Simulation summary

Mo3WSe3Te5 [P1], neutral molybdenum-on-tellurium antisite defect (site 2 of 5), 24-atom supercell by HSE06 => calculated max. energy gap near EF 0.750 eV, calculated ε(lowest unoccupied) − ε(highest occupied) 0.750 eV, net magnetic moment of the simulation cell (spin only) 2 μ_B, maximum spin magnetic moment on a single atom 2.140 μ_B
InHg10Ba3 [C2/m], tin-on-mercury substitution (10-fold site), substitution level 1/20 by r2SCAN => DOS near EF (about ±0.4 eV) 0.462 states/eV per atom
YLiS2 [I4_1/amd], neutral yttrium monovacancy, 32-atom supercell, referenced to the pure elements by PBEsol (remark: doubtful) => formation energy E_f 9.5 eV
TiNb4TaC6 [P1], neutral Nb vacancy (site 4 of 4), 36-atom cell by HSE06 => DOS near EF (about ±0.4 eV) 0.238 states/eV per atom
Te2O3F2 [P-1], ultrathin sheet, 2 layers thick by HSE06+D3 => ionization energy 8.1 eV
Al2InScCu4Se8 [Amm2] by r²SCANh => calculated band gap 1.4 eV
Cu3Ca2O5(1 0 0) slab [Cmmm], thickness t = 3.8 Å by PBEsol+DMFT => largest screened d-shell local moment in the paramagnetic phase 0.816 μ_B, largest instantaneous d-shell moment m_inst 0.932 μ_B
HfSTe [P2/m], ultrathin sheet, layer number N = 1 by HSE06+D3(BJ) (remark: doubtful: it includes the strain energy of another functional's geometry) => ΔEf -1.2 eV per atom
InRu3Nb2 [P4/mmm], neutral niobium-on-indium antisite defect, 24-atom supercell, referenced to the pure elements by r2SCAN => formation energy E_f 0.6 eV
beta-Ga2O3 [C2/m], calcium-on-gallium substitution (4-fold site), substitution level 1/12 by PBEsol => energy of substitution 0.9 eV
Ga3Cu8Ca3 [P-1] by LDA => DOS near EF (about ±0.4 eV) 0.418 states/eV per atom
Sc6CoAg2 [Amm2], neutral Sc vacancy (site 4 of 4), 27-atom cell by r2SCAN => maximum change in position of a host atom 0.553 Å
HgAg2SiOTeSe2 [Cm] by BEEF-vdW (remark: doubtful: it includes the strain energy of another functional's geometry) => ΔEf -0.4 eV per atom
Zn4Mg2S5N [Cm], small pair separation by BEEF-vdW (remark: doubtful: it includes the strain energy of another functional's geometry) => pair interaction energy E_int (negative values indicate attraction) 0.008 eV
W2Ta2C3Si(0 1 0) slab [C2/m], thickness t = 7.7 Å by LDA (remark: doubtful: it includes the strain energy of another functional's geometry) => E_surf 2.9 J m⁻²
RhRu3La2Ge4 [P-4m2], neutral germanium monovacancy (next to 1 Ge and 4 Ru), 30-atom supercell, referenced to the pure elements by BEEF-vdW (remark: doubtful: it includes the strain energy of another functional's geometry) => formation energy E_f 3.5 eV
CoOs3Ga [Cm] by MACE-MPA-0 (machine-learned potential) => transverse sound velocity vt of the polycrystalline aggregate 2.298 km/s, Debye temperature ΘD from the average sound velocity 322.7 K
Sc2Al3Si2 [C2/m] by r²SCAN+SOC => DOS near EF (about ±0.4 eV) 0.292 states/eV per atom
austenite (Fe), substitutional cadmium, substitution level 1/27 by HSE06 (remark: doubtful: it includes the strain energy of another functional's geometry) => energy of substitution 1.2 eV
In4AgAu(1 0 1) slab [P4/mmm], thickness t = 7.6 Å by r2SCAN => mean nearest-neighbour distance 2.834 Å, film thickness (nucleus to nucleus) 5.725 Å, shortest interatomic distance 2.807 Å
Ti2GeN [R-3m] by r²SCAN+SOC => mean atomic volume 13 Å³/atom
SnAgLa3Se7 [P6_3], arsenic-on-selenium substitution (site 2 of 3), substitution level 1/14 by WC (remark: doubtful) => net magnetic moment of the simulation cell (spin only) 0.330 μ_B, maximum spin magnetic moment on a single atom 0.159 μ_B
CdYb2S4 [I4_1/amd], neutral sulfur monovacancy, 28-atom supercell by SCAN+rVV10 => DOS near EF (about ±0.4 eV) 0.250 states/eV per atom
BaSb2P [C2/m], K substituting for Ba, 1 in 8 by HSE06 => calculated max. energy gap near EF 0.278 eV, calculated ε(lowest unoccupied) − ε(highest occupied) 0.000 eV
Al2Nb7HfC6 [P3m1], mercury-on-aluminum substitution (next to 6 Al and 6 Nb), dopant: Hg, 25% by r2SCAN => DOS near EF (about ±0.4 eV) 0.259 states/eV per atom
PtCo2Mo(1 0 0) slab [I-4m2], thickness t = 3.7 Å by PBEsol (remark: doubtful: this method may have relaxed the cell to another structure than the given one) => workfunction 5.0 eV
Pt3PdCo4 [Cm] by PET-OMat-S (machine-learned potential) => compression modulus 189 GPa
Co4WTa(10-10) slab [P6_3mc], thickness t = 12.1 Å by PBEsol => E_surf 3.2 J m⁻²
Mn3Nb2Ta(1 1 0) slab [P4/mmm], thickness t = 8.6 Å by r2SCAN => DOS near EF (about ±0.2 eV) 0.563 states/eV per atom, spin polarization near the Fermi level -29.90 %, maximum spin magnetic moment on a single atom 3.168 μ_B
Al5Nb12SiC6 [P-62m] by PBEsol => DOS near EF (about ±0.4 eV) 0.365 states/eV per atom, E_mix (ref. Nb2AlC and Nb2SiC, both P63/mmc) 5.632 meV per atom
RhZrMg2 [F-43m], tin-on-magnesium substitution (next to 4 Mg and 4 Zr), substitution level 1/16 by HSE06 => energy of substitution -1.1 eV
HfMg2O4(1 0 0) slab [C2/m], thickness t = 10.6 Å by LDA (remark: doubtful: it includes the strain energy of another functional's geometry) => E_surf 0.9 J m⁻²